One impact of a neutral 25 eV Ar atom on chlorinated m-HfO$_{2}$(-111) with 2.3 on-top Cl and 6.9 bridge-site Cl per nm² (perpendicular incidence, impact site 0.1 Å from the centre of the largest hollow among the top atoms, path missing O (0.6 Å below the top) by 0.14 Å and Hf (0.1 Å below the top) by 1.89 Å, slab temperature 0 K, depth origin at the host's highest atom, increasing downward) was studied in r2SCAN molecular dynamics (remark: the total energy wasn't well conserved; one trajectory, not a mean), where its rise in potential energy 305.7 fs into the simulation equals 11.54 eV and its rise in potential energy 515.7 fs into the simulation equals 8.14 eV.

The reaction SiH(NMe2)3 → SiH(NMe2)2* + NMe2* (dissociative adsorption) on bare α-Al2O3(0001) (slab area 1.37 nm² per cell) was studied in r2SCAN+rVV10, where its vibrational zero-point contribution to the energy barrier from the adsorbed state equals -0.02 eV, its ZPE correction to the TS energy (relative to separated reactants) equals 0.01 eV and its change in zero-point energy upon adsorption, before any reaction equals 0.04 eV.